crystal & space group & functional & enthalpy of formation [eV atom⁻¹] \\
\hline
MgCa2BaSi2O8 & P-3, #147 & r2SCAN+rVV10 & -3.3 \\
Cu2SiTeSe2 & Imm2, #44 & r2SCAN & -0.3 \\
Cs2CoSiO4 & Cmc21 & r2SCAN+U & -2.3 \\
HfFeI6 & P-31c, #163 & r2SCAN+rVV10 & -0.8 \\